Computed values

Be$_2$GeSiAs$_4$ in I-4 | HSE | computed electronic band gap 1.28 eV
Ti4AuGaC2 in P-6m2, neutral Ti vacancy (site 2 of 2), 32-atom cell | r²SCAN | mean outward displacement of first-shell atoms from the defect site 0.087 angstrom | maximum host-atom displacement 0.095 angstrom
Fe$_4$Zn$_3$ in I4/mmm, (001)-oriented surface, 10.0 Å film | HSE | N(E) within ~0.2 eV of E$_F$ 0.345 states/eV per atom | spin polarisation in the vicinity of the Fermi level -21.64 % | maximum site-projected spin moment 2.934 Bohr magnetons
Be$_2$Zn$_3$Se$_5$ in R3m, (11-20)-oriented surface, 7.7 Å film | DFT-LDA (remark: doubtful: it includes the strain energy of another functional's geometry) | γ$_{surf}$ 0.51 J m⁻²
YBiO$_4$ in P2/c, (001)-oriented surface, 10.9 Å film | r²SCAN | electron affinity χ 6.11 eV
Sc$_2$AsSe in R-3m, (11-20)-oriented surface, 7.6 Å film | r2SCAN+SOC (remark: doubtful: it includes the strain energy of another functional's geometry) | γ$_{surf}$ 1.23 J m⁻²
TiPtNiZn in I-4m2, (100) surface, 7.6 Å film | rMS-RPBEl | N(E) within ~0.2 eV of E$_F$ 0.746 states/eV per atom
BaOsTeO$_6$ in P312 | HSE03 (remark: doubtful) | computed largest gap near E$_F$ 1.158 eV
Nb3Ir in Pm-3n, Sb substituting for Nb, 1 in 24 | r2SCAN+SOC (remark: doubtful: it includes the strain energy of another functional's geometry) | substitution energy E$_{sub}$ 0.79 eV
SrTl$_3$ in Pm-3m, (111)-oriented surface, 14.1 Å film | vdW-DF3-opt1 | workfunction 3.49 eV
Au$_6$CuIn$_2$ in P4$_2$/mnm, (001)-oriented surface, 6.0 Å film | GGA-PBEsol (remark: doubtful) | N(E) within ~0.2 eV of E$_F$ 0.363 states/eV per atom
Ni$_4$Co$_8$Pd$_3$Pt in P3m1 | r²SCAN (remark: doubtful: it includes the strain energy of another functional's geometry) | E$_f$ 0.05 eV/atom
VPt$_{14}$Ni in P4/mmm, neutral platinum vacancy defect (site 4 of 5), 32-atom cell | r²SCAN | mean outward displacement of first-shell atoms from the defect site -0.085 angstrom | maximum host-atom displacement 0.100 angstrom
TiNiSb in F-43m, Bi substituting for Sb, 1 in 8 | DFT-LDA | N(E) within ~0.4 eV of E$_F$ 1.328 states/eV per atom
La$_4$Zn$_2$In in R-3m | SevenNet-0 (machine-learned potential) | E$_f$ -0.29 eV/atom
TiMoAuAl in Pmmm, hafnium atom occupying a titanium lattice site, 1 in 8 | r2SCAN+SOC | N(E) within ~0.4 eV of E$_F$ 0.595 states/eV per atom
MnNiSn in P6$_3$/mmc, (11-20)-oriented surface, 8.6 Å film | HSE | computed electronic band gap 0.00 eV
Rb$_2$MnSe$_2$ in Ibam, neutral rubidium self-interstitial, 30-atom cell | r2SCAN+rVV10 (remark: not the ground state; doubtful: the moment doesn't fit the electron count, so bands are partly filled on this k-mesh) | net spin magnetic moment per cell 29.11 Bohr magnetons | maximum site-projected spin moment 4.407 Bohr magnetons
MnFe$_4$Co in P3m1, (11-20)-oriented surface, 3.6 Å film | GGA-PBEsol (remark: doubtful: a missing or small moment may come from starting with too little spin, or none) | γ$_{surf}$ 3.91 J m⁻²
MgMoN2 in P63/mmc, Zn substituting for Mo, 1 in 8 | r²SCAN | unit-cell parameter a 2.931 angstrom | c lattice constant 10.47 angstrom | average distance from the dopant site to its 6 nearest neighbors 2.179 angstrom | ΔV/V (per-atom volumes) 0.965 %
laitakarite (Bi$_4$Se$_3$), sodium atom occupying a bismuth lattice site (6-fold site), 1 in 16 | r2SCAN+D3(BJ) | computed energy gap between occupied and unoccupied states 0.000 eV
MoMnGaC in P-3m1 | GGA-PBEsol | E$_f$ -0.20 eV/atom
wurtzite-stannite Cu$_2$ZnSnS$_4$, tantalum atom occupying a tin lattice site, 1 in 4 | PBE0 (remark: doubtful) | computed largest gap near E$_F$ 1.218 eV
Pb3SSeTe in C2/m | HISS | computed electronic band gap 0.86 eV
H$_4$MnSOCl$_2$ in C2 | rev-vdW-DF2 | E$_f$ -0.76 eV/atom
ZrPtGe in P6$_3$mc, (11-20)-oriented surface, 6.4 Å film | optPBE-vdW | workfunction 4.50 eV
HfZrSn2S8 in C2/m | r²SCAN | directional harmonic mean hole mass ⟨1/m$_h$*⟩⁻¹ 0.733 m_0 | mixing energy relative to ZrSnS$_4$ and HfSnS$_4$ in the Imma structure 0.163 meV per atom
IrAg2Zn8 in Immm, (001) surface, 11.4 Å film | GGA-PBEsol | computed electronic band gap 0.00 eV
DyAgSb$_2$ in P4/nmm, (100)-oriented surface, 4.3 Å film | GGA-PBEsol | N(E) within ~0.2 eV of E$_F$ 2.112 states/eV per atom | spin polarisation in the vicinity of the Fermi level -75.48 % | maximum site-projected spin moment 4.563 Bohr magnetons
cubic La$_2$O$_3$ in Ia-3, tungsten atom occupying a lanthanum lattice site (site 1 of 2), 1 in 16 | r2SCAN+rVV10 | net spin magnetic moment per cell 3 Bohr magnetons
Sc$_4$HfN$_4$ in R-3m, (10-11)-oriented surface, 8.2 Å film | HSE (remark: doubtful: it includes the strain energy of another functional's geometry) | γ$_{surf}$ 2.32 J m⁻²
Mg$_3$HgO$_2$S$_2$ in C2 | MACE-MPA-0+D3(BJ) (machine-learned potential) | bulk modulus K 78 GPa